Computed values

## surface reaction Ru(cyclo[C(CHCH3)CHCHCHCH])_ads → Ru_ads + cyclo[C(CHCH3)CHCHCHCH]_ads on Ru(0001)
optB88-vdW//rev-vdW-DF2 results
remark: this method puts whole depositions too far uphill
reaction energy (each species adsorbed separately): -0.51 eV

## reaction Mo((CH3)3CN)(N(CH3)2)2* → Mo((CH3)3CN)(N(CH3)2)* + N(CH3)2* on Mo(110)
r2SCAN+rVV10//rev-vdW-DF2 results
remark: this method puts whole depositions too far uphill
reaction energy (each species adsorbed separately): -0.46 eV